Calculated properties

| compound | system | method | remark | thermochemical threshold at 0 K [eV] |
|---|---|---|---|---|
| gas-phase dissociative electron attachment e⁻ + 2-C5F8 → CF3CCCF2CF2 + F⁻ | parent molecule: octafluoro-2-pentyne | B2GP-PLYP-D3(BJ)//ωB97X-D3(BJ) | not checked against measurements | 1.85 |
| electron-induced heterolytic cleavage CoF2Cl → CoFCl⁺ + F⁻ in the gas phase | - | PBE0-D3(BJ)//ωB97X-D3(BJ) | not checked against measurements | 10.36 |